DFT results

[rev-vdW-DF2] trigonal CsRhSe2 (11-20) surface (P-3m1, No. 164), 5.8 Å film (remark: doubtful: it includes the strain energy of another functional's geometry): surface energy γ = 0.61 J/m²